- gas-phase reaction between Nb(CH3)3Cl2 and atomic Cl yielding Nb(CH2)(CH3)2Cl2 and HCl by abstraction: transition-state theory with Eckart tunneling on CCSD(T)//ωB97X-D3(BJ) (remark: not checked against measurements; its basis overbinds saddles with such heavy atoms, so the barrier is probably too low) common logarithm of the high-pressure limiting rate coefficient in cm³ molecule⁻¹ s⁻¹ at 100 °C -10.2, common logarithm of the high-pressure limiting rate coefficient in cm³ molecule⁻¹ s⁻¹ at 200 °C -10.5, common logarithm of the high-pressure limiting rate coefficient in cm³ molecule⁻¹ s⁻¹ at 300 °C -10.6, common logarithm of the high-pressure limiting rate coefficient in cm³ molecule⁻¹ s⁻¹ at 400 °C -10.6
- gas-phase reaction SiHCl(CH3)2 + H2 → SiH2ClCH3 + CH4: transition-state theory with Eckart tunneling on CCSD(T)//ωB97X-D3(BJ) (remark: the same calculation in ωB97M-V missed its lab check on rates) common logarithm of the high-pressure limiting rate coefficient in cm³ molecule⁻¹ s⁻¹ at 100 °C -52.5, common logarithm of the high-pressure limiting rate coefficient in cm³ molecule⁻¹ s⁻¹ at 200 °C -44.1, common logarithm of the high-pressure limiting rate coefficient in cm³ molecule⁻¹ s⁻¹ at 300 °C -38.6, common logarithm of the high-pressure limiting rate coefficient in cm³ molecule⁻¹ s⁻¹ at 400 °C -34.7
- gas-phase reaction GaH2(CH3) + H2 → GaH3 + CH4: transition-state theory with Eckart tunneling on ωB97M-V//ωB97X-D3(BJ) (remark: this method missed its lab check on rates) common logarithm of the high-pressure limiting rate coefficient in cm³ molecule⁻¹ s⁻¹ at 100 °C -30.4, common logarithm of the high-pressure limiting rate coefficient in cm³ molecule⁻¹ s⁻¹ at 200 °C -26.7, common logarithm of the high-pressure limiting rate coefficient in cm³ molecule⁻¹ s⁻¹ at 300 °C -24.2, common logarithm of the high-pressure limiting rate coefficient in cm³ molecule⁻¹ s⁻¹ at 400 °C -22.5
- gas-phase reaction Ru(C2H5)Cp(CO)2 + Si(OH)(OSiH3)3 → Ru(OSi(OSiH3)3)Cp(CO)2 + C2H6, second reactant: a molecular model of a lone silanol; surface modeled: silica: transition-state theory with Eckart tunneling on r2SCAN-D4//ωB97X-D3(BJ) (remark: not checked against measurements; a lower saddle may exist) common logarithm of the high-pressure limiting rate coefficient in cm³ molecule⁻¹ s⁻¹ at 100 °C -35.0, common logarithm of the high-pressure limiting rate coefficient in cm³ molecule⁻¹ s⁻¹ at 200 °C -31.2, common logarithm of the high-pressure limiting rate coefficient in cm³ molecule⁻¹ s⁻¹ at 300 °C -28.8, common logarithm of the high-pressure limiting rate coefficient in cm³ molecule⁻¹ s⁻¹ at 400 °C -27.0